Calculated properties

With DD-RSH-CAM, we obtain for strontium on the arsenic site in α-diarsenic tritelluride (Wyckoff position 4i, 6-fold coordinated by Te, average bond length 2.87 Å) (remark: this charge state isn't settled) a shortest Sr–Te separation, defect charge +1 of 3.24 angstrom, a Δr(Sr) from the lattice site, q = +1 of 0.77 angstrom, a shortest Sr–Te separation, defect charge -1 of 3.15 angstrom and a Δr(Sr) from the lattice site, q = -1 of 0.18 angstrom.